Compound  Symmetry  Theory  Remark  Largest atomic moment [μB]  Magnetisation [T]  Lead of parallel spins over the best other order [meV per magnetic atom]
Cs2LiCeBr6  Fm-3m  r2SCAN+rVV10  the magnetic order is undecided  1.00  0.03  0.0
AgMnF3  Pm-3m  r2SCAN+U  -  4.19  0.00  -20